Calculated properties

formula; symmetry; case; functional; remark; result
Co3NiSi8; C2/m; +2.4% equibiaxial strain in (100); DFT-PBE; doubtful; E(ε) − E(0) 14.43 meV/atom
SrCaRu2O6; I-42m; +1% [100] uniaxial strain; SevenNet-0 (machine-learned potential); -; "E(ε) − E(0) 0.403 meV/atom; uniaxial stress σ (positive in tension) 1.088 GPa"
W4SSe7; P3m1; +3.6% uniaxial strain along [1-100]; PBE+D3(BJ); -; "E(ε) − E(0) 14.30 meV/atom; uniaxial stress σ (positive in tension) 6.400 GPa"
Tl3AsS3; R3m; [0001]–[11-20] shear strain: +4.5%; PET-OMAD-S (machine-learned potential); -; "E(ε) − E(0) 1.195 meV/atom; shear stress component 0.332 GPa"
Ga4SbP3As2; Cm; under biaxial strain of +2% in the (001) plane, other dimensions fixed; SevenNet-0 (machine-learned potential); doubtful: it relaxed to a cell whose proportions differ from the given one's by over 8%; "E(ε) − E(0) 7.182 meV/atom; mean in-plane normal stress in the tension-positive convention 2.376 GPa"
KHF2; I4/mcm; +2.4% equibiaxial strain in (110); PET-OMAD-S (machine-learned potential); -; "E(ε) − E(0) 2.705 meV/atom; mean in-plane normal stress in the tension-positive convention 1.314 GPa"
In2NAs; P3m1; under biaxial strain of +1% in the (0001) plane, other dimensions fixed; MACE-MPA-0 (machine-learned potential); -; "E(ε) − E(0) 2.168 meV/atom; mean in-plane normal stress in the tension-positive convention 1.559 GPa"
ScCu2InO4; C2/m; +3.6% equibiaxial strain in (100); PBE+U; -; "E(ε) − E(0) 19.69 meV/atom; mean in-plane normal stress in the tension-positive convention 6.022 GPa"
ordered MoS1.5Te0.5; P3m1; -1.5% [0001] uniaxial strain; PET-OMat-S+D3(BJ) (machine-learned potential); -; "E(ε) − E(0) 0.764 meV/atom; uniaxial stress σ (positive in tension) -0.844 GPa"
ordered In0.2Ga0.8N; R3m; +3% equibiaxial strain in (0001); PET-OMat-S (machine-learned potential); -; "E(ε) − E(0) 22.92 meV/atom; mean in-plane normal stress in the tension-positive convention 9.234 GPa"
ordered PbS0.2Se0.8; I4/mmm; -0.75% equibiaxial strain in (110); DFT-PBE; -; "E(ε) − E(0) 1.390 meV/atom; mean in-plane normal stress in the tension-positive convention -1.017 GPa"
ordered CoGe0.5Si0.5; P21; +3% [100] uniaxial strain; DFT-PBE; -; "E(ε) − E(0) 6.176 meV/atom; uniaxial stress σ (positive in tension) 5.491 GPa"
HfVO4; Pc; -1% equibiaxial strain in (001); PET-OMat-S (machine-learned potential); -; "E(ε) − E(0) 2.401 meV/atom; mean in-plane normal stress in the tension-positive convention -3.530 GPa"
GaVC2; Cm; under biaxial strain of +4.5% in the (001) plane, other dimensions fixed; PET-OMAD-S (machine-learned potential); -; "E(ε) − E(0) 52.31 meV/atom; mean in-plane normal stress in the tension-positive convention 14.35 GPa"
CrNbTe4; -; 2D sheet, +1% equibiaxial in-plane strain; MACE-MPA-0 (machine-learned potential); -; "E(ε) − E(0) 1.093 meV/atom; average in-plane stress (tensile positive) 0.423 N/m"
Ti4C3N; R-3m; -2.4% equibiaxial strain in (0001); CHGNet 0.3.0 (machine-learned potential); -; "E(ε) − E(0) 14.30 meV/atom; mean in-plane normal stress in the tension-positive convention -9.985 GPa"